Gd-Au compound GdAu$_{2}$ (space group I4/mmm)
functional: PBEsol
non-f band gap (PBEsol, valence from the Hubbard-I limit): 0.0 eV